{"compound": "LaPd6Bi", "space_group": "P4/mmm", "system": "neutral Pd monovacancy (next to 4 La and 8 Pd), 32-atom cell, from the pure elements", "method": "DFT (r2SCAN)", "E_form [eV]": 1.28}
{"compound": "Pt3AgCu8", "space_group": "Pmmm", "system": "Au substituting for Cu (site 4 of 5), 1 in 32", "method": "PET-MAD-S 1.6 (machine-learned potential)", "energy of substitution [eV]": 0.34}